When TiSnTaS6 (space group R3) is calculated with r2SCAN+D3(BJ), the unit cell dimension a is 6.189 Å, the length of lattice vector c is 17.22 Å, the calculated density is 4.709 g/cm3, the mean nearest-neighbour (NN) spacing is 2.434 Å and the mean interlayer spacing ⟨d⟩ is 5.739 Å.
When a phosphorus atom occupying an arsenic lattice site (P_As) in lithium hexafluoroarsenate (space group R-3) (on 1 of 4 sublattice sites) is calculated with PBE, the unit cell dimension a is 5.174 Å, the length of lattice vector c is 13.18 Å, the ⟨d⟩ from the doped site to its 6 NNs is 1.635 Å and the ΔV_atom/V_atom is -1.808 %.